HSE06+BSE predicts that NaMgBN2 [No. 119] (-0.75% [001] uniaxial strain) has an electron–hole binding energy of the lowest direct excitonic state of 1.162 eV, a lowest bright exciton energy of 3.394 eV and a 589 nm refractive index with excitonic contributions included of 1.893. DFT (PBEsol) gives SrFe2S4 [I4/m] (on the lattice of BaFe2S4) a net spin moment of 0.00 Bohr magnetons per atom. rMS-RPBEl gives AgTlTe [No. 187] (remark: doubtful: it includes the strain energy of another functional's geometry) a ΔE (vs. Pnma phase) of 9.44 meV atom⁻¹. SevenNet-0 (machine-learned potential) predicts that ordered Mg0.2Cd0.8O [No. 87] (+1% equibiaxial strain in (100)) has a cell volume per atom of 13.0 Å³ per atom. MACE-MPA-0 (machine-learned potential) predicts that InAu2Al [P4/mmm] (remark: doubtful: it relaxed to a cell whose proportions differ from the given one's by over 8%) has a cell volume per atom of 19.0 Å³ per atom. DFT (r2SCAN) predicts that Ga3PAs2 [No. 156] (+0.5% [0001] uniaxial strain) has a mean transverse strain ε_trans of -0.083 %. DFT (PBEsol) predicts that TaWMo2 [No. 65] has a lowest zone-centre optic mode frequency (negative when imaginary) of 86.45 cm-1, a λe-ph of 0.213 and an average distance an electron travels between collisions at 300 K of 22.18 nm. AM05 gives CsCl-type CoSi [Pm-3m] a DOS near EF (about ±0.2 eV) of 0.959 states/eV per atom, an average Fermi velocity of 2.561 10⁵ m/s, a spin polarization ratio near the Fermi energy of -44.76 % and a maximum atom-resolved spin moment of 0.374 μ_B. DFT (PBEsol) predicts that Sr2Ca2Bi2S [No. 139] (remark: without LO-TO splitting) has a highest-frequency Γ mode without LO–TO splitting of 397 cm-1. DFT (PBEsol) gives InGaAl3N5 [R3m] (remark: without LO-TO splitting) a highest-frequency Γ mode without LO–TO splitting of 826 cm-1. PET-OMat-S (machine-learned potential) gives kesterite CuAgZnSnSe4 a cell volume per atom of 25.5 Å³ per atom. hybrid DFT (HSE06) gives CaLaIn4 [No. 44] a heat of formation of -0.55 eV atom⁻¹.